HSE06 on r²SCAN+rVV10 geometries predicts that P42/nmc-phase HfO2 (tetragonal) (under no external stress) (remark: the same calculation in r2SCAN+rVV10 missed its lab check) has an energy difference from the polar Pca2_1 phase, E − E(Pca2_1) of 77.2 meV per formula unit.
r²SCAN+rVV10 gives a free-standing Hf0.5Zr0.5O2 slab (parent phase: polar orthorhombic Pca21, orientation: (110), cation layers: 8) (polar c axis, layer-by-layer Hf/Zr ordering, 3 adsorbed H2O per face per 37 Å² surface unit cell) (remark: the same calculation in HSE06 missed its lab check; sensitive to the arrangement of H; the k-mesh can miss a band edge) an ionization energy (IE) from the bulk VBM to the mean vacuum level of the two faces of 5.85 eV.
RPBE predicts that a 5-atom Al cluster on Ru(0001) (lowest form found, unreacted with the surface) (remark: the same calculation in r2SCAN+rVV10 missed its lab check; a larger cell may hold a lower, longer shape) has an E_(N−1) + E1 − EN (adsorbed clusters and isolated adatom) of 0.38 eV.
HSE06 on r²SCAN geometries predicts that beta-Ga2O3 (C2/m) containing 1.6×10²¹ bromine atoms per cubic centimeter in place of 2.78% of its oxygen atoms (periodic array of neutral dopants, site beside 3 Ga (1 of them tetrahedral), at the undoped r2SCAN lattice, no spin-orbit coupling) (remark: this method missed its lab check; forms that distort the whole host were lower) has a Moss–Burstein shift from rigid-band filling of the pure host to the same electron concentration of 1.395 eV, an optical mass m_opt of the unperturbed host bands filled to the same electron concentration of 0.466 mₑ and an unscreened plasma energy Ep for an equal density of conduction electrons in the frozen band structure of the undoped crystal of 2.17 eV.
ωB97M-V//ωB97X-D3(BJ) predicts that the gas-phase fragmentation of the rearranged SiClBrI2⁺ cation to Br⁺ and neutral SiClI2 (remark: not checked against measurements) has a dissociation energy D_0 of 5.99 eV.
transition-state theory on optB88-vdW//r²SCAN+rVV10 predicts that the reaction Hf(OtBu)4 → C16H35HfO4* + H* (by C-H scission; Hf(OtBu)4 = tetrakis(tert-butoxo)hafnium) on Pt(111) (clean surface) (1.67 nm² periodic slab, gas held at 10 Pa) (remark: r2SCAN+rVV10 missed its lab check on sticking probabilities; assumes that the H is carried off; its electronic state is in doubt) has a log10 of the site-normalized net reaction rate in s⁻¹ at 150 °C, with competing channels neglected of 3.8, a log10 of the site-normalized net reaction rate in s⁻¹ at 250 °C, with competing channels neglected of 4.0, a log10 of the site-normalized net reaction rate in s⁻¹ at 350 °C, with competing channels neglected of 4.0 and a log10 of the site-normalized net reaction rate in s⁻¹ at 450 °C, with competing channels neglected of 3.9.
RPBE gives NiAl (CsCl prototype), Σ3 (112)[1-10] symmetric tilt grain boundary, W on Ni site (solute concentration at the boundary of 1 atom/0.80 nm²) (remark: not checked against measurements) a Rice-Wang embrittlement energy per solute atom, signed negative for embrittlers and positive for cohesion enhancers, solute not redistributed after cleavage of 0.84 eV.
RPBE on rescaled PBEsol geometries gives an isolated 1.73 nm thick (100) slab of cobalt (Co) [Fm-3m] (10-atomic-layer film with current flowing along [011] at 300 K) (remark: not checked against measurements) a ballistic-limit G/W of 31.9 G₀/nm, a ballistic conductance per unit area of 1.39 ×10¹⁵ S/m², a per-area ballistic conductance ratio (G/A)/(G/A)_bulk of 0.872, a conductivity relative to bulk at the same constant relaxation time of 0.869 and a majority-spin fraction of the ballistic conductance of 38 %.
ωB97X-D3(BJ) predicts that gaseous Hf(NCO)2 (name: bis(isocyanato)hafnium) has an E_ZPE of 0.706 eV, a lowest harmonic vibrational wavenumber of 19 cm^-1 and a harmonic wavenumber of the highest-frequency mode of 2340 cm^-1.
r²SCAN+rVV10 predicts that the reaction HfCl4 → HfCl3* + Cl* at a full inhibitor layer of 1,2-ethanedithiol (bound by ethanedithiol → C2H4* + 2 S* + H2; 2.0 per nm²) on W(110) (clean surface) (1.48 nm² periodic slab model) (remark: an unconfirmed saddle; the inhibitors move aside, over an unknown barrier) has a reacting Hf–Cl bond distance at the saddle point of 3.21 angstrom and a reacting Cl–W bond distance at the saddle point of 2.48 angstrom.
r²SCAN+rVV10 gives an O vacancy near the a-HfO2/monolayer-WS2 interface (distance to interface 1 = 4.2 Å, in a-HfO2, Hf coordination number 3) (remark: one site in one model; one charge is only metastable; a lower structure may be missing; the same calculation in HSE06 missed its lab check) a (+2/+1) charge transition level above the VBM of monolayer WS2 of 1.95 eV and a (+2/0) charge transition level above the VBM of monolayer WS2 of 1.98 eV.
r²SCAN+rVV10//rev-vdW-DF2 predicts that the surface reaction TiNF2(ads) → TiF2(ads) + N(ads) on TiN(100) with mixed N/Ti termination (remark: this method puts whole depositions too far uphill) has a reaction energy at infinite separation of the adsorbed species of 2.71 eV.
rev-vdW-DF2//r²SCAN+rVV10 predicts that the reaction H* + H* → H2(g) (recombinative desorption) at two neighbouring top atoms (Ga-H and Ga-H) on H-covered GaN(0001), with one Si atom in the nearest like top site that isn't bonded to the site (H adatoms at 0.75 per surface atom, 1.05 nm² cell) (remark: not checked against measurements) has an E_rxn, adsorbed final state, no desorption of 1.75 eV.
r²SCAN+rVV10 predicts that the band of the bend of OH bonded to Si (mixed with the Si-O stretch of OH bonded to Si; motion of the slab's own bonds; the lower in wavenumber of 2 such; one mode per cell) at the reacting site before the step O-H* + Si(nPr)Cl3 → O-Si(nPr)Cl2* + HCl on amorphous SiO2 with a surface OH density of 4.1 nm⁻² (slab model with a cell area of 1.5 nm²) (remark: such values missed their lab check in r2SCAN+rVV10; one small patch, and a learned potential made the glass; less sure, as it couples to atoms that were held) has a harmonic frequency of 830 cm^-1.
r²SCAN with semicore states gives an In atom (bonded to 5 O at 2.03 to 2.36 Å) in amorphous InGaZnO_x (In/Ga/Zn molar ratio 2/1/3) (defect-free, melt-quenched sample 2) (remark: such values missed their lab check, which had only other elements; a learned potential made the glass) a ¹¹⁵In quadrupole coupling C_Q (eQV_zz/h) of -206 MHz.
a mean-field microkinetic model on rev-vdW-DF2 (worse than guessing on published processes) gives the thermal ALD cycle Ir(CH2CHCH2)3 / purge / HCHO / purge for Ir on Ir(111) (doses: 10 Pa for 2 s then 100 Pa for 10 s, with 5 s purges) (remark: this model missed its lab check; the precursor already loosens a ligand as it lands; the model has no sink for the precursor's carbon, so any that stays limits growth; unlimited, CVD-like growth from an endless supply of gas, with solid C favoured) a net Ir GPC at 400 °C of 1.6 atoms/nm².
r²SCAN+rVV10 gives a free-standing ZrO2 slab (parent phase: polar orthorhombic Pca21, orientation: (001), cation layers: 6) (c-axis polarization, 27 Å² cell, 2 H2O added to each surface, 1 H⁺ relocated from the positively poled to the negatively poled surface) (remark: not checked against measurements) a projection of the mid-slab polar displacement onto its bulk direction, normalized by the bulk magnitude of 108 %, a magnitude of the in-plane relative cation–anion displacement in the middle of the slab of 0.005 angstrom and a polar shift of the cation sublattice against the anion sublattice at the slab center, toward the positive face of 0.311 angstrom.
binary-encounter-Bethe (BEB) theory on Hartree-Fock orbitals with an ωB97M-V threshold predicts that gaseous MoMe(CO) (name: carbonyl(methyl)molybdenum) (remark: not checked against measurements; Hartree-Fock's electronic state may differ from DFT's) has a total electron ionization (EI) cross-section maximum of 11.4 Å² and a position of the maximum in the electron ionisation cross-section of 72 eV.
RPBE gives substitutional Co on the Al sublattice at the (211) twin boundary in θ-CuAl2 (solute concentration at the boundary of 1 atom/0.74 nm²) (remark: not checked against measurements) a segregation energy at the most stable site, relative to a substitutional site in bulk CuAl2 (negative = favorable segregation) of -0.87 eV.
DFT (r2SCAN) predicts that O vacancy in the vicinity of the a-InGaZnO4/a-Al2O3 interface (0.4 Å into the amorphous Al2O3 from interface 2, total charge +2, reaction: H in the O vacancy + H on a nearby anion → the vacancy + H2) (remark: one path at one site in one model; not checked against measurements) has a forward energy barrier of 1.55 eV, a reverse activation energy of 0.08 eV and a ΔE = E_final − E_initial of 1.47 eV.
DFT (r2SCAN) gives rhombohedral InGaZnO4 (R3m) with Hf substituting for 25% of the Zn (3.1×10²¹ dopants per cm³) (host crystal with unmixed Ga and Zn layers at its undoped r2SCAN lattice constants, regularly spaced neutral dopants, without spin-orbit effects) (remark: not checked against measurements) a carrier group velocity at the Fermi surface divided by that of the pristine host band, corrected for the array's zone folding of 0.98, a spectral weight of the band crossing EF after unfolding of 92 %, a fraction of the band's weight on hafnium at the Fermi surface of 2.5 % and a projected weight of the undoped band on the atom to be replaced, at the Fermi surface of 1.9 %.
PW6B95-D3(BJ)//ωB97X-D3(BJ) gives the gas-phase reaction H2O + SiCl(OSiH3)3 → HCl + Si(OH)(OSiH3)3 (second reactant: a molecular model of a chloride; surface modeled: silica) (remark: not checked against measurements) a 298 K activation enthalpy for the singlet channel measured from the separated-reactant asymptote of 62.9 kJ mol⁻¹.
RPBE gives Ti at the coincidence interface of Cu(111) with Ta-terminated WC-type TaN(0001) (one solute atom per 0.66 nm², matched at 4:3 surface cells, rotated by 30°, TaN strained by -0.6% and -0.6%) (remark: the same calculation in r2SCAN missed its lab check; an idealized interface, with no sites tried inside the TaN; the conductor would break within itself first) a solute-induced change in the work of separation per solute atom in the Rice-Wang model, solute on the Cu side after fracture (negative = embrittling) of 0.31 eV.
HSE06 (relaxed in HSE06) predicts that hydrogen–vacancy complex (one H in V_O) in amorphous InGaZnO4 quenched at a rate of 3 K ps⁻¹ (averaged across sites) (remark: a learned potential made the glass; not checked against measurements; in r2SCAN it would probably ionise first at some sites) has a min. hopping barrier (single hop), H moving among metals, charge state +1 of 1.73 eV and a lowest saddle-point energy relative to the metal-bound H state for a single hop to a hydroxyl, q = +1 of 1.35 eV.
CCSD(T)//ωB97X-D3(BJ) gives the gas-phase ion-pair formation e⁻ + Al(nPr)Cl → AlCl⁻ + nPr⁺ (rearranged) + e⁻ (remark: not checked against measurements) a reaction threshold energy from thermochemistry at 0 K of 8.39 eV.
CCSD(T)//PBE0-D3(BJ) predicts that the gas-phase reaction BF3(NH2Me) → BF3 + MeNH2 has a bond dissociation enthalpy, ΔH_298 of 105.9 kJ mol⁻¹.
TASK on r²SCAN geometries predicts that diamond-structure Ge (Fd-3m) in which Sn replaces 1.56% of the atoms (N_Sn = 6.8×10²⁰ cm⁻³) (neutral dopants arranged periodically, fixed undoped r2SCAN cell, without spin-orbit interaction, Ec evaluated at L) (remark: the same calculation in HSE06 missed its lab check; other states lie between the host-like edges; the band edge that is followed isn't the host's outermost in this method) has a calculated change in Eg with doping (host-like valence edge to host-like conduction edge) of -0.005 eV.
LC-ωPBE-D3(BJ)/SMD//B3LYP-D4 gives the aqueous cleavage of the Si-H bond of SiH(GeH3)F-H (a cluster model of SiGe) by HF2⁻ (3 further explicit waters, etchant at 1 mol/L, associative path) (remark: this method missed its lab check) a Gibbs free energy barrier at 25 °C (largest rise from the reactants or any preceding minimum) of 64.3 kJ mol⁻¹ and a log10 of the reaction rate per bond in 1/s from the Eyring equation at 25 °C with 1 M etchant of 1.5.
r²SCAN+rVV10//rev-vdW-DF2 predicts that the reaction SiC* → C* + Si* on Si-terminated MnP-type RhSi(011) (axes b < a < c) (remark: not checked against measurements; the surface itself rearranges) has a reaction energy at infinite separation of the adsorbed species of -0.08 eV.
transition-state theory on rev-vdW-DF2//r²SCAN+rVV10 gives bis(ethylbenzene)molybdenum adsorbed on a full inhibitor layer of bis(dimethylamino)dimethylsilane (bound by SiMe2(NMe2)2 + H* → SiC4H12N* + C2H7N; 1.8 per nm²) on a-Al2O3 (7.2 OH/nm²) (1.11 nm² periodic slab, gas held at 10 Pa) (remark: not checked against measurements; crowded by its periodic images; one patch of a glass that a learned potential made; the slab has a lower form; with estimated vibrations) a log₁₀ of the equilibrium fractional surface coverage of the undissociated molecule at 250 °C, reactions excluded of -8.3.
LC-ωPBE-D3(BJ)/SMD//B3LYP-D4 gives the aqueous cleavage of the Ge-H bond of Ge(GeH3)2(SiH3)-H (a cluster model of SiGe) by OH⁻ (3 further explicit waters, etchant at 1 mol/L, direct path with no adduct) (remark: this method missed its lab check; the change with temperature is unreliable; ωB97M-V's barriers for Ge and SiGe are far above those from measured etch rates) a log10 of the reaction rate per bond in 1/s from the Eyring equation at 80 °C with 1 M etchant of -8.0.
transition-state theory on rev-vdW-DF2//r²SCAN+rVV10 gives the reaction [CH3O3S]* + MoCl5 → Cl* + [CH3O3S]MoCl4* at a full inhibitor layer of methanesulfonic acid (bound by MeSO3H → CH3SO3* + ½ H2; 5.9 per nm²), less one molecule per cell, on Mo(110) (clean surface) (1.54 nm² periodic slab, gas held at 10 Pa) (remark: not checked against measurements; each molecule is taken to wait as the bound ion; from a constrained structure, not a true saddle; the adsorbed precursor is ionized, so this holds only at about one per cell; the product can fall back, so it assumes a further step that takes 1 s; the reference layer relaxed to a lower form; the top may be a constrained point on the way into the layer; with estimated vibrations) a log10 of the site-normalized net reaction rate in s⁻¹ at 250 °C, with competing channels neglected of -11.8, a log10 of the site-normalized net reaction rate in s⁻¹ at 400 °C, with competing channels neglected of -9.4 and a log10 of the site-normalized net reaction rate in s⁻¹ at 550 °C, with competing channels neglected of -7.9.